r²SCAN on HSE06 geometries predicts that an Ir-for-Si substitution in alpha-quartz silica [P3₂21] (charge -3, spin 1, about C1 symmetry, nucleus: Ir with 4 O at 1.91 to 2.18 Å and 1 Si at 2.23 Å, part of the defect and with the most spin) (remark: the ground state is unsure) has an integrated spin magnetization in the atom's Voronoi volume of 1.432 electrons.
r²SCAN on HSE06 geometries gives an Al-for-Si substitution in β-silicon nitride (charge 0, spin 1/2, about Cs symmetry, nucleus: Si with 4 N at 1.73 to 1.74 Å, 4.25 Å from the atom with the most spin, mean of 2 alike) an integrated spin magnetization in the atom's Voronoi volume of -0.001 electrons.